DFT results

Calculations on tetragonal Pd$_{7}$Co in I4/mmm, no. 139 with DFT-HSE06 (remark: not the ground state; doubtful: it includes the strain energy of another functional's geometry) yield a ΔH$_{f}$ of -0.18 eV/atom. Calculations on monoclinic BaSrTl$_{4}$Te$_{4}$ in P2/m, no. 10 with r2SCAN+rVV10 yield a ΔH$_{f}$ of -1.01 eV/atom.